Calculated properties

triclinic SrGa₂(SeO₃)₄ [P1̄] by a fit to the RPA's screening (on r2SCAN's bands) -> inverse range of the screening 1.35 Å⁻¹
hexagonal CsTa₃WSi₈N₁₆ [P6̄m2] by r²SCAN -> energy of formation -1.21 eV/atom
A15 Nb3Ge [Pm-3n], interstitial O by r²SCAN (remark: in a cell of 16 atoms) -> binding energy of one added O atom 2.81 eV, volume that one added O atom takes up 12.0 Å³
tetragonal Pr₂ZrIr [P4/nmm] by r²SCAN -> shear modulus 19 GPa, Young's modulus 52 GPa
orthorhombic Cu(N₂)(AsF₆) [P2₁2₁2₁] by r2SCAN+rVV10 -> hole self-trapping energy 1.36 eV, depth of the self-trapped hole's level 2.75 eV
HfZrTiSi4SbSe [Amm2], (001) surface by PET-MAD -> adsorption energy of whole H2O by a learned potential, which relaxed the structures -0.40 eV
CuAlSn2As4 [I-4] by r²SCAN -> density 5.25 g/cm³, energy above competing phases 3 meV/atom, cohesive energy 3.40 eV/atom
orthorhombic KV₂O₅ [Pmmn] by GGA-PBEsol -> net moment 0.00 μB/atom